| formula | space group | system | functional | remark | ionization potential [eV] |
|---|---|---|---|---|---|
| AgPSe | Pnma | (100) surface, 12.3 Å film | HISS+SOC | - | 4.83 |
| (1 0 0)-oriented YbMgGe surface | Pnma | 10.8 Å film | DFT-r2SCAN | 4f levels left out | 2.03 |
| HfZr2S3Se3 | R3 | sheet, 2 layers | r2SCAN+rVV10 | doubtful | 6.21 |
| (1 0 0)-oriented EuFCl surface | P4/nmm | 6.0 Å film | DFT-r2SCAN | - | 2.14 |
| (1 0 0)-oriented NaAgIn2Te4 surface | I-42m | 12.8 Å film | DFT-r2SCAN | - | 5.00 |
| LaAt3 | - | Br substituting for At (2-fold site) in a sheet, 1 in 24 | DFT (LDA) | - | 5.84 |
| InBP2 | P3m1 | (11-20) surface, 7.2 Å film | r2SCAN+SOC | - | 5.20 |
| InNiF6 | R-3 | (10-10) surface, 5.8 Å film | DFT-PBEsol | - | 8.46 |
| NaGaO2 | - | (010) film, about 7 Å thick, with Ag for the outermost Na | HISS | - | 7.40 |
| CuAsO2 | P-1 | sheet, 1 layer | MS1 | - | 4.45 |
| (11-20)-oriented RbScTe2 surface | P6_3/mmc | 10.6 Å film | DFT-PBEsol | - | 4.09 |
| (11-20)-oriented AlBAs2 surface | R3m | 9.2 Å film | r2SCAN+D3(BJ) | - | 5.22 |
| PtS2 | R-3m | sheet, 3 layers | HSEsol | - | 6.30 |
| ZrF4 | Ccce | sheet, 3 layers | r2SCAN+D3(BJ) | - | 10.35 |
| (1 0 0)-oriented ordered In0.8Ga0.2P surface | I-4 | 18.3 Å film | r2SCAN+D3(BJ)-ATM | - | 4.76 |
| (1 0 0)-oriented Ag2AlBO4 surface | I-4 | 7.2 Å film | HSE12s | - | 6.41 |
| (0 1 0)-oriented CaZnAs surface | C2/m | 10.5 Å film | DFT-PBEsol | - | 3.49 |
| (10-10)-oriented ordered Si0.5Sn0.5 surface | P-3m1 | 14.7 Å film, hydrogen-capped | DFT-PBEsol | - | 4.39 |
| (1 0 0)-oriented SrNbNO2 surface | I4cm | 5.5 Å film | vdW-DF2 | - | 4.18 |
| (0 1 0)-oriented Sr2HfBiO6 surface | P2_1/c | 11.9 Å film | DFT-HSE06 | - | 5.92 |
| Ba2SrS3 | - | (100) film, about 11 Å thick ({110} on the underlying cubic axes), with Ra for the outermost Ba | DFT-r2SCAN | - | 3.69 |
| TlCdSb | - | (010) film, about 10 Å thick | optPBE-vdW | - | 4.24 |
| (10-10)-oriented InGa3Al2N6 surface | P31m | 9.6 Å film | DFT (LDA) | - | 6.25 |
| (0 1 0)-oriented Ag2HgSnS3Te surface | Cm | 16.3 Å film | DFT (LDA) | - | 6.02 |